First-principles data

We ran r²SCAN+rVV10 on r²SCAN geometries on one impact of a neutral 42 eV Ar atom on graphite(0001) surface (incident along the normal, aimed at a point 0.1 Å from the middle of the widest gap between the top atoms, on a line that passes 1.32 Å from C at the top and 1.36 Å from C at the top, slab at 0 K, at the moment of the greatest force on the projectile) (remark: not checked against measurements; one trajectory, not a mean) and found that its E_pot − E_pot(slab at rest, projectile at ∞) is 21.05 eV.